orthorhombic YLaO3, Pb atom occupying an Y lattice site, 1-in-8 replacement | PET-OMat-S (machine-learned potential) | substitution energy: 7.24 eV
TaFr2Cl6 in Fm-3m, Br atom occupying a Cl lattice site, 1-in-24 replacement | PBEsol | substitution energy: 0.38 eV
FeCr3Mo2 in R-3m, Pb atom occupying a Mo lattice site, 1-in-8 replacement | MACE-MPA-0 (machine-learned potential) | substitution energy: 1.45 eV
La2CuO4 in Cmce, Pb substituting for La, 1 in 8 | MACE-MPA-0 (machine-learned potential) | substitution energy: 6.02 eV
PdCa4O6 in R-3c, S atom occupying an O lattice site, 1-in-24 replacement | MACE-MPA-0+D3(BJ) (machine-learned potential) | substitution energy: 2.47 eV
ZnZr4N3 in P63/mmc, Ni atom occupying a Zn lattice site, 1-in-6 replacement | r2SCAN+rVV10 | substitution energy: 0.80 eV
Zn8Zr3Sc in P3m1, Hf atom occupying a Zr lattice site (next to 12 Zn and 4 Zr), 1-in-9 replacement | HSE06 (remark: doubtful: it includes the strain energy of another functional's geometry) | substitution energy: 0.25 eV
Al5In3P6As2 in Pm, Hg atom occupying an In lattice site (site 2 of 3), 1-in-6 replacement | PBEsol | substitution energy: 1.38 eV
AlMnNb6 in Pm-3, Co atom occupying a Mn lattice site, 1-in-4 replacement | MACE-MPA-0 (machine-learned potential) | substitution energy: 0.21 eV
AlZr3N in Cmcm, Sc atom occupying a Zr lattice site (15-fold site), 1-in-18 replacement | PET-OMat-S (machine-learned potential) | substitution energy: 0.08 eV
CuAu6V in Pmmm, Ag atom occupying a Cu lattice site, 1-in-4 replacement | HSE06 (remark: doubtful: it includes the strain energy of another functional's geometry) | substitution energy: -0.11 eV
YPd5Al in P4/mmm, Ni substituting for Pd (12-fold site), 1 in 20 | r2SCAN+rVV10 | substitution energy: 1.25 eV
CoFe5Mn2 in I4/mmm, Ni atom occupying a Co lattice site, 1-in-4 replacement | PBEsol | substitution energy: 0.27 eV
Hg2MgSSe2 in Cmc21, In atom occupying a Hg lattice site, 1-in-12 replacement | HSE06 (remark: doubtful: it includes the strain energy of another functional's geometry) | substitution energy: -0.05 eV
Sc2C in P-3m1, Li atom occupying a Sc lattice site, 1-in-18 replacement | PET-OMat-S (machine-learned potential) | substitution energy: 1.41 eV
MgCd3Te4 in P-43m, S substituting for Te, 1 in 16 | r2SCAN+D3(BJ) | substitution energy: -0.63 eV